At the r2SCAN+rVV10//rev-vdW-DF2 level, the reaction TiCpCl3* → Ti(cyclo[CCHCHCHCH])Cl3* + H* on Al-terminated γ-TiAl(110) precovered with 7.3 Cl per nm² (surface cell area 1.37 nm²) (remark: the same calculation in rev-vdW-DF2 missed its lab check on clean surfaces' barriers; the surface itself rearranges; the energy of spin polarization is rev-vdW-DF2's; the layer rearranges into a lower form than its reference; counts from the reactant's rearranged layer; the top may be too high, as its layer is in a higher form than the reactant's; the search may have missed a lower arrangement of the layer; may include a further rebuilding of the surface; the layer is metastable; the slab's lower magnetic state isn't used) shows a barrier height from the adsorbed reactant to the transition state of 1.29 eV. According to ωB97M-V//ωB97X-D3(BJ), the gas-phase dissociative electron attachment e⁻ + S(OiPr)2 → S(OiPr)⁻ + OiPr (remark: not checked against measurements) has a thermochemical threshold at 0 K of 1.14 eV. At the rev-vdW-DF2 level, the band of the antisymmetric deformation of CH3 bonded to Si (6 modes per cell) at the reacting site after the step O-H* + SiMe3(NMe2) → O-SiMe3* + HNMe2 on OH/H-terminated AlN(101̄0) (one OH on each surface Al, one H on each surface N) (cell area 0.9 nm²) (remark: not checked against measurements; the product may have lower forms) shows an infrared intensity I_⊥ (per cell, field perpendicular to the surface plane) of 5.2 km/mol. At the RPBE at r2SCAN's lattice level, a complex of a carbon-on-oxygen substitution and a lanthanum-on-zirconium substitution (C_O–La_Zr) in monoclinic ZrO₂ (charge +3, at a 3-fold site of O, C1 symmetry, local vibrational mode: the highest of 3) (remark: its lab check passed, but had no case like this; the structure may be metastable in r2SCAN) shows a harmonic vibrational frequency of 1255 cm^-1. According to PBE0-D3(BJ)/SMD//B3LYP-D4, Al–P bond cleavage in AlCl₂(H₂O)-PH₂ (a cluster model of AlP) by OH⁻ in aqueous solution (hydrolytic pathway, 1 M etchant, 3 added explicit waters) (remark: this method missed its lab check; the change with temperature is unreliable; a lower path may exist; the metal has fewer neighbors than in many solids, so may react far more easily than its film; the metal may hold too few waters; ωB97M-V's barriers on metals are below measured ones) has a log10 of the Eyring rate constant per bond (s⁻¹) at 80 °C and 1 M etchant of 5.1. According to r2SCAN on r2SCAN+rVV10 geometries, a C atom (bonded to 3 H and C; C-C 1.54 Å) of intact adsorbed AlEt3 on OH/NH-terminated β-Si₃N₄(0001) with 6.0 OH nm⁻² and 6.0 NH nm⁻² (adsorption density 0.67 nm⁻²) (remark: the surface is metastable, as it has a lower form) has a ground-state QTAIM charge of C of 0.05 e, a final-state Bader charge of C, including the core-hole charge of -1.06 e and a screening electrons gained by the adsorbate with the core hole (Bader count, which overstates charge transfer) of 0.05. At the HSE06 on r2SCAN+rVV10 geometries level, barium-doped HfO₂, antipolar orthorhombic phase (Pbca), 6.25% of cation sites doped, 3.12% of oxygen sites vacant as compensation (ε_xx = ε_yy = 0% referred to the polar phase's (111) plane, this phase's own lowest-energy orientation, one SQS realization, Hf₃₀Ba₂O₆₂) (remark: not checked against measurements) shows a calculated VBM–CBM gap (counting any defect levels) of 5.7 eV. At the ωB97M-V//ωB97X-D3(BJ) level, the gas-phase abstraction Ru(chd)(CO)3 + Br → Ru(cyclo[CH2CHCHCHCHCH])(CO)3 + HBr (chd: 1,3-cyclohexadiene) (remark: this method missed its lab check on activation energies; the saddle lies below the separated products) shows an enthalpy of activation at 298 K (doublet pathway, from separated reactants) of -5.4 kJ mol⁻¹. At the r2SCAN on r2SCAN+rVV10 geometries level, a Cl atom (in Cl2Si; bonded to Si) of reacted SiHCl3 (split into Cl2Si (on Rh), H (on Rh) and Cl (on Rh)) on Rh(111) (clean surface) (adsorption density 1.01 nm⁻²) (remark: other products may be lower) shows a ground-state QTAIM charge of Cl of -0.74 e, a final-state Bader charge of Cl, including the core-hole charge of -0.06 e and a screening electrons gained by the adsorbate with the core hole (Bader count, which overstates charge transfer) of 0.84. According to r2SCAN meta-GGA, the C54 TiSi₂ (113) twin boundary with Ru substituting for Si (2.79 solutes/nm², a < b < c setting) (remark: the solute changed the boundary's structure) has a minimum Ru–Si separation of 2.35 Å, a minimum Ru–Ti separation of 2.61 Å, a net Bader charge of the Ru solute atom of -1.42 e and a change in grain boundary normal expansion with respect to the clean boundary of -0.03 Å. At the r2SCAN meta-GGA level, a Ga atom (bonded to 4 O; 2.72 Å from the defect) at an O vacancy (charge +2; the missing O was bonded to 2 Ga and 1 Zn; nearest metals Ga at 1.8 Å, Zn at 1.9 Å, Ga at 2.7 Å, Ga at 2.7 Å and Ga at 3.4 Å) in amorphous phase of In-Ga-Zn-O with 2:1:1 cation stoichiometry (remark: such values missed their lab check; a learned potential made the glass) shows a C_Q (e²qQ/h) of ⁷¹Ga of 32.1 MHz and an EFG asymmetry parameter η of 0.12. At the r2SCAN+rVV10 on rev-vdW-DF2 geometries level, an ordered monolayer of the phosphonic acid C18H39O3P (R-PO(OH)2 → RPO3* + H2, R = octadecyl) on unmodified nickel (111) (areal density 4.81 nm⁻², 1-molecule supercell) (remark: not checked against measurements) shows an energy of reaction per attached molecule starting from the unfunctionalised substrate and the gas (negative if downhill) of -2.81 eV and a work function Φ of the uncoated substrate of 5.00 eV. According to TASK, an O vacancy near the interface of Hf₀.₅Zr₀.₅O₂/SiO₂ on the Si(001) substrate (0.1 Å into the amorphous SiO2 from interface 2, the first interface of SiO2 with Hf0.5Zr0.5O2, at a site bonded to 1 Hf + 1 Si + 1 Zr) (remark: one site in one model; shallow levels aren't counted) has a thermodynamically stable charge state with the Fermi level at the Si valence band maximum of 2 e and a q at E_F = E_CBM of Si of 1 e. At the rev-vdW-DF2 level, splitting of WO(C₂H₅)F₃* into co-products WOF₃* and C₂H₅* on the (110) face of tungsten (remark: this method puts whole depositions too far uphill) shows an energy change of the surface reaction, each species adsorbed on its own of -0.98 eV. According to RPBE//rev-vdW-DF2, the dissociation of adsorbed SiCl₂F into adsorbed SiCl₂ and F on Mo/Si-terminated tetragonal MoSi₂(110) (remark: not checked against measurements) has an energy change of the surface reaction, each species adsorbed on its own of 0.33 eV. According to HSE06-D3(BJ)//r2SCAN+rVV10, the reaction O-TaCl4* + AlHMe2 → O-TaHCl3* + AlMe2Cl (ligand swap with a co-reactant; following O-H* + TaCl5 → O-TaCl4* + HCl; the grafted Ta is bonded to one O and one OH of the surface) on low-cristobalite SiO₂(101) with 4.9 single silanol groups per square nanometre (1.63 nm² surface cell) (remark: not checked against measurements; the saddle may be that of another motion) has a forward activation energy, maximum minimum-to-transition-state rise of 0.52 eV, an energy of the transition state above the separated reactants of -0.92 eV, a reverse barrier from the adsorbed products of 0.83 eV and a maximum uphill energy along the full pathway through desorption, from any state to any later one of 1.32 eV. According to binary-encounter-Bethe (BEB) theory on Hartree-Fock orbitals with an ωB97M-V threshold, gaseous Pt(OH)(dmap) (name: (1-dimethylamino-2-propoxo)(hydroxo)platinum) (remark: not checked against measurements) has an electron-impact TICS at 8 eV of 0.0254 Å², an electron-impact TICS at 10 eV of 0.379 Å², an electron-impact TICS at 12 eV of 1.05 Å², an electron-impact TICS at 15 eV of 2.88 Å², an electron-impact TICS at 20 eV of 7.49 Å² and an electron-impact TICS at 30 eV of 15.0 Å². According to r2SCAN+rVV10 on r2SCAN geometries, molybdenum interstitial in amorphous MgSiO₃ (total charge +3, E_F halfway between the band edges, sample mean over cells with the metal at each cell's lowest-energy site) (remark: not checked against measurements; a learned potential made the glass) has a solution energy with bulk molybdenum as the reference state of 2.73 eV and a solution energy referenced to the isolated Mo atom of -3.26 eV. According to r2SCAN+rVV10//rev-vdW-DF2, Hf(NH₃)I₂(a) → HfI₂(a) + NH₃(a), HfN(100), Hf/N termination (remark: the same calculation in rev-vdW-DF2 missed its lab check) has a barrier height from the adsorbed reactant to the transition state of 0.70 eV. According to r2SCAN+rVV10, an unsupported (111) nanosheet comprising 6 cationic layers of orthorhombic Pca21-HfO₂ (polar axis c, with 1 × (OH⁻ added on the positive face and H⁺ added on the negative face), doped with 1 Al for Hf and 1 interstitial H per 45 Å² cell, dopants in the outermost cation layer at the polarization's positive face) (remark: this method missed its lab check) has an E_seg (referenced to the film center, negative if favorable) of -1.446 eV per Al. According to r2SCAN meta-GGA, an ordered alloy with As substituting for 1 of 32 Si atoms in Si [#227] (charge-neutral Si₃₁As cell with I4̄3m symmetry) (remark: good to about 1 Å³) has a misfit volume per As solute atom with respect to the pure host of 0.0 Å³. At the B3LYP-D4/C-PCM level, the second transition state in the aqueous cleavage of the Nb-O bond of NbO(OH)2-ONbO(OH)2 (a cluster model of Nb2O5) by HF with H3O⁺ (3 further explicit waters, etchant at 1 mol/L, its parts already together, a path on which the metal first binds the new group; at this point: Nb-O breaks) shows an imaginary frequency (absolute value) of 48 cm^-1. At the r2SCAN meta-GGA level, an O atom (bonded to 2 In and 1 Ga; 2.81 Å from the defect) at interstitial H (charge -1; as a hydroxyl; nearest metals Ga at 2.4 Å, Ga at 2.5 Å, Ga at 2.6 Å, Ga at 2.6 Å and In at 2.8 Å) in indium gallium oxide (amorphous, 1 In per 2 Ga) (remark: such values missed their lab check; a learned potential made the glass; metals trap two of the electrons, and in HSE06 such forms are almost never as stable as charge +1; includes a lasting rearrangement of the glass) shows a C_Q(¹⁷O) of 5.54 MHz and an EFG asymmetry parameter η of 0.42. At the rev-vdW-DF2 level, the band of the Cu-O stretch of O bonded to Cu and Mo (one mode per cell) at the reacting site after the step MoO2Cl2 → MoO2Cl* + Cl* on Cu(100) (clean) (cell area 1.0 nm²) (remark: such values missed their lab check in r2SCAN+rVV10; the product may have lower forms) shows a harmonic frequency of 288 cm^-1. According to r2SCAN meta-GGA, Ge at the Σ3 symmetric tilt boundary with (112) boundary plane and [11̄0] tilt axis in fcc Ir (most open Ir substitutional site, solute coverage 1/0.72 nm⁻²) (remark: this method missed its lab check) has a solute binding energy relative to a substitutional site in bulk Ir, negative if bound of -0.38 eV. According to LAK ΔSCF on r2SCAN geometries, an O atom (neighbours In at 2.09 Å (which has 6 O), In at 2.12 Å (6 O), In at 2.16 Å (6 O), In at 2.26 Å (6 O)) in a-In₂O₃ (undefected host, quenched structure no. 6) (remark: not checked against measurements; a learned potential made the glass) has a core-electron binding energy shift ΔCEBE of O 1s from the O mean in the defect-free film of -0.10 eV. At the ωB97M-V/SMD//B3LYP-D4 level, the first transition state in the aqueous cleavage of the Si-O bond of Si-OH at a corner of the cube Si8O12, whose other corners bear H (a cluster model of SiO2) by HF (3 further explicit waters, etchant at 1 mol/L, associative path; at this point: Si-F forms and 2 H transfers) shows a Wiberg bond order between the central Si and the leaving O of 0.74, an intrinsic atomic orbital (IAO) charge on the Si center of 1.91 e, a partial charge on the leaving oxygen from intrinsic atomic orbital analysis of -0.91 e and a WBI(Si–F, forming) of 0.35. According to PBEsol at r2SCAN's lattice, a complex of the carbon self-interstitial and an oxygen interstitial defect (Cᵢ–Oᵢ) in 4H-SiC [#186] (4H polytype, charge state -1, point group Cs) has a C–C bond length at the defect of 1.407 Å and a length of the defect's O-C bond of 1.411 Å. At the LAK on r2SCAN geometries level, an In atom (bonded to 5 O at 2.10 to 2.30 Å) in amorphous In-Ga oxide (In:Ga = 1:1) (defect-free, quenched sample 5) (remark: such values missed their lab check, which had only other elements; a learned potential made the glass) shows a ¹¹⁵In NQCC (C_Q) of 150 MHz. According to r2SCAN meta-GGA, cleavage along the (0001) plane of MoC [#187] (in the WC structure) (remark: this method missed its lab check; leaves out plastic flow and lattice trapping) has an ideal brittle (Griffith) fracture toughness under mode I loading of 2.26 MPa m^0.5. At the r2SCAN+rVV10 level, the band of the bend of OH bonded to three La (mixed with the Hf-O stretch of O bonded to Hf and three La; skeletal bend at La bonded to eight O; the 2nd highest in wavenumber of 3 such; one mode per cell) at the reacting site after the step O-HfCl3* + H2O → O-HfCl2(OH)* + HCl (earlier: HfCl4 binds at O-H and loses Cl as HCl) on (0001)-oriented hexagonal La₂O₃ with a hydroxylated surface (OH coverage: 10.0 nm⁻²) (cell area 1.2 nm²) (remark: such values missed their lab check in r2SCAN+rVV10; one of several forms of this termination; the product may have lower forms; less sure, as it couples to atoms that were held) shows a harmonic frequency of 648 cm^-1. At the TASK level, an O vacancy near the interface of nitrided SiO2 on 4H-SiC(11-20) (2.6 Å into the amorphous SiO2 from interface 1, at a site bonded to 2 Si) (remark: one site in one model; its rebonding leaves an atom further out short of a bond; not converged with the cell's size; a charge may be bound only by the small cell; the same calculation in HSE06 missed its lab check) shows an effective electron correlation energy, U_eff, of the defect in charge state +1 of -2.75 eV.